DFT results

formula; space group; theory; average volume per atom [Å^3/atom]
Cr4N; Cmmm, orthorhombic; hybrid DFT (HSE06); 10